Simulation summary

crystal	space group	theory	absorption of a small sphere in water (400 to 700 nm) [μm²/μm³]	absorption of a small sphere in water (700 to 1350 nm) [μm²/μm³]
Cu2PdSnSe4	I-42m	r2SCAN meta-GGA	21	15